Computed values

Er5(BO3)2F9 (C2/c, No. 15) / DFT-r2SCAN / m*_DOS (electrons) 0.95 m_0 / NC (300 K) 2.3e+19 cm^-3 / ΔE to next CB 0.36 eV / effective mass of a hole (m*h) 6.5 m_0 / hole DOS effective mass 12 m_0 / hole effective density of states (Nv) at 300 K 1e+21 cm^-3
C-type lanthanum(III) oxide / DFT-r2SCAN / m*_DOS (electrons) 0.70 m_0 / NC (300 K) 1.5e+19 cm^-3 / ΔE to next CB 0.36 eV / effective mass of a hole (m*h) 3.1 m_0 / hole DOS effective mass 2.4 m_0 / hole effective density of states (Nv) at 300 K 9.4e+19 cm^-3
CsRbK2OBr2 (I4mm, No. 107) / r²SCAN+rVV10 / m*_DOS (electrons) 0.41 m_0 / NC (300 K) 6.5e+18 cm^-3 / ΔE to next CB 0.90 eV / effective mass of a hole (m*h) 2.0 m_0 / hole DOS effective mass 6.4 m_0 / hole effective density of states (Nv) at 300 K 4e+20 cm^-3
10H-carborundum (P3m1, No. 156) / DFT-r2SCAN / m*_DOS (electrons) 1.2 m_0 / NC (300 K) 3.4e+19 cm^-3 / ΔE to next CB 0.06 eV / effective mass of a hole (m*h) 1.4 m_0 / hole DOS effective mass 2.3 m_0 / hole effective density of states (Nv) at 300 K 8.9e+19 cm^-3 [measured: SiC (alpha, wurtzite, P63mc): hole mass 1 m_e (300 K)]
C14H14N4O6 (P-1, No. 2) / r²SCAN+rVV10 / m*_DOS (electrons) 2.9 m_0 / NC (300 K) 1.2e+20 cm^-3 / ΔE to next CB 0.61 eV / effective mass of a hole (m*h) 21 m_0 / hole DOS effective mass 15 m_0 / hole effective density of states (Nv) at 300 K 1.4e+21 cm^-3
CsBiMgSe3 (P21/m, No. 11) / r²SCAN+rVV10 / m*_DOS (electrons) 0.74 m_0 / NC (300 K) 1.6e+19 cm^-3 / ΔE to next CB 0.55 eV / effective mass of a hole (m*h) 1.1 m_0 / hole DOS effective mass 2.7 m_0 / hole effective density of states (Nv) at 300 K 1.1e+20 cm^-3
CoCr(BO3)2 (R-3) / r²SCAN+U / m*_DOS (electrons) 5.1 m_0 / NC (300 K) 2.9e+20 cm^-3 / energy offset of the next same-spin conduction band 0.05 eV / effective mass of a hole (m*h) 4.7 m_0 / hole DOS effective mass 6.7 m_0 / hole effective density of states (Nv) at 300 K 4.3e+20 cm^-3
EuAlTeO6 (P312, No. 149) / DFT-r2SCAN / m*_DOS (electrons) 11 m_0 / NC (300 K) 8.8e+20 cm^-3 / energy offset of the next same-spin conduction band 3.61 eV / energy distance to the bottom of the conduction band of opposite spin 3.44 eV / effective mass of a hole (m*h) 4.3 m_0 / hole DOS effective mass 4.8 m_0